MnBeSe<sub>2</sub> in I-42d by PBEsol (remark: not the ground state) -> volume 20.4 Å³ per atom
TiCoSi in Pnma, +2% uniaxial strain along [100] by r2SCAN -> volume 12.9 Å³ per atom